compound	case	functional	remark	thermochemical threshold at 0 K [eV]
dissociative electron attachment to gas-phase WH₂F₄ yielding WH₂F₃⁻ + F	-	CCSD(T)//ωB97X-D3(BJ)	not checked against measurements; a ground state's spin is unsure	2.55
formation of the MoO₂⁺/I⁻ ion pair in electron collisions with free MoO₂I molecules	-	r²SCAN-D4//ωB97X-D3(BJ)	not checked against measurements	8.91
dissociative electron attachment to gas-phase TiH₂Cl₂ yielding TiHCl₂⁻ + H	-	B2GP-PLYP-D3(BJ)//ωB97X-D3(BJ)	not checked against measurements	0.46
gas-phase dissociative electron attachment e⁻ + CuCl(vtms) → Cu(vtms) + Cl⁻	vtms: vinyltrimethylsilane	ωB97M-V//ωB97X-D3(BJ)	not checked against measurements	1.58
PF₂⁺ formation from gas-phase PHF₂ (e⁻ + PHF₂ → PF₂⁺ + H + 2e⁻)	-	PBE0-D3(BJ)//ωB97X-D3(BJ)	not checked against measurements	12.02
the gas-phase dissociative electron attachment e⁻ + Ir(O2CH)2 → Ir(O2CH)⁻ (rearranged) + O2CH	-	CCSD(T)//ωB97X-D3(BJ)	not checked against measurements; a ground state's spin is unsure; spin-contaminated	3.12
ZrCl₃⁻ formation through loss of neutral SiCl₃ in DEA to gaseous Zr(SiCl₃)Cl₃	-	PBE0-D3(BJ)//ωB97X-D3(BJ)	not checked against measurements; a ground state's spin is unsure	1.13
dissociative electron attachment to gas-phase Nb(O)H₃ yielding NbH₃⁻ + O	-	ωB97M-V//ωB97X-D3(BJ)	not checked against measurements; unsure, as CCSD(T) disagrees	6.44
gas-phase ion-pair formation e⁻ + Si(nPr)Cl3 → SiCl3⁻ + nPr⁺ (rearranged) + e⁻	-	PBE0-D3(BJ)//ωB97X-D3(BJ)	not checked against measurements	8.13
dissociative (e,2e) ionization of gas-phase GeF₃(OH) to OH⁺ and neutral GeF₃	-	B2GP-PLYP-D3(BJ)//ωB97X-D3(BJ)	not checked against measurements	17.35
gas-phase ion-pair formation e⁻ + MoO2(OMe) → MoO(OMe)⁺ + O⁻ + e⁻	-	B2GP-PLYP-D3(BJ)//ωB97X-D3(BJ)	not checked against measurements	12.73
the gas-phase dissociative electron attachment e⁻ + GeF4(PMe3) → GeF3(PMe3)⁻ (as loosely held pieces) + F	-	r²SCAN-D4//ωB97X-D3(BJ)	not checked against measurements	2.11
dissociative (e,2e) ionization of gas-phase CuCl(N₂) to N₂⁺ and neutral CuCl	-	ωB97M-V//ωB97X-D3(BJ)	not checked against measurements	16.90
electron-attachment-induced cleavage of vapor-phase MoCl₂(NH₂) into neutral MoCl(NH₂) and the atomic chlorine anion	-	r²SCAN-D4//ωB97X-D3(BJ)	not checked against measurements	0.68
dissociative electron attachment to gas-phase SiHI yielding SiI⁻ + H	-	PBE0-D3(BJ)//ωB97X-D3(BJ)	not checked against measurements	1.32
the gas-phase dissociative ionization e⁻ + CoH2 → CoH⁺ + H + 2 e⁻	-	CCSD(T)//ωB97X-D3(BJ)	not checked against measurements	10.43
process e⁻ + TaF₃(OH) → TaF₃ + OH⁻ (dissociative attachment, gas phase)	-	PBE0-D3(BJ)//ωB97X-D3(BJ)	not checked against measurements	3.17
the gas-phase dissociative ionization e⁻ + InBr3 → InBr2 + Br⁺ + 2 e⁻	-	B2GP-PLYP-D3(BJ)//ωB97X-D3(BJ)	not checked against measurements	14.78
the gas-phase dissociative ionization e⁻ + Co(SiH3)(CO) → Co(SiH3) + CO⁺ + 2 e⁻	-	ωB97M-V//ωB97X-D3(BJ)	not checked against measurements	15.34
gas-phase formation of the bare Au⁺ ion via e⁻ + Au(CO) → Au⁺ + CO + 2e⁻	-	PBE0-D3(BJ)//ωB97X-D3(BJ)	not checked against measurements	10.04
gas-phase dissociative ionization e⁻ + GeF4(NMe3) → GeF4 + NMe3⁺ + 2 e⁻	-	r²SCAN-D4//ωB97X-D3(BJ)	not checked against measurements	8.50
dissociative electron attachment to gas-phase Si(NH₂) giving Si⁻ + NH₂	-	CCSD(T)//ωB97X-D3(BJ)	not checked against measurements	2.94
the gas-phase dissociative electron attachment e⁻ + GaMe2(PH3) → GaMe2⁻ + PH3	-	B2GP-PLYP-D3(BJ)//ωB97X-D3(BJ)	not checked against measurements	-0.62
dissociative electron attachment to gas-phase HfHCl₂ yielding HfCl₂⁻ + H	-	ωB97M-V//ωB97X-D3(BJ)	not checked against measurements	1.67